DFT results

When CdHg2Te3 [Cc] is calculated with HISS, the calculated minimum direct energy gap is 0.722 eV.